With r2SCAN, we obtain for a neutral vacancy on the Cl sublattice in a sheet of CuC4N2H4Cl2 (supercell of 26 atoms) (remark: doubtful) an electron affinity of 3.75 eV.

Calculations on Ru substituting for Mn in PtMn in P4/mmm (1 in 16) with HSE06 (remark: doubtful: the run may have ended in a false, metastable or unconverged electronic or spin state) yield a D(E) averaged from about 0.4 eV below to about 0.4 eV above E_F of 0.304 states/eV per atom.

With MS0, we obtain for monoclinic PtNi2Cu3 in Pm, #6 a D(E) averaged from about 0.4 eV below to about 0.4 eV above E_F of 0.945 states/eV per atom.

Calculations on hexagonal LaIrGe in P6_3/mmc, #194 with HSE06 yield a calculated energy band gap of 0.00 eV. As measured, LaIrGe (tI12 (LaPtSi), I41md) has a band gap of 0 eV (a metal, no gap).

Calculations on a (11-20) slab of hexagonal Mn4AlSnC2 in P-6m2, #187 (d_slab = 4.4 Å) with HISS (remark: not the ground state; doubtful: it includes the strain energy of another functional's geometry) yield a γ_surf of 1.35 J m⁻².

With SevenNet-0 (machine-learned potential), we obtain for rhombohedral Rh2Co5Ni in R3m, #160 a formation energy per atom of 0.04 eV per atom.

With HISS, we obtain for a (11-20) slab of rhombohedral KGdS2 in R-3m, #166 (d_slab = 8.1 Å) an ionisation energy of 5.44 eV.

With LDA, we obtain for a neutral vacancy on the In sublattice (site 2 of 2) in monoclinic InGaAlSb3 in Pm, #6 (48 atoms per supercell, pure elements as reference) (remark: doubtful: it includes the strain energy of another functional's geometry) a defect formation enthalpy ΔH_f of 2.08 eV.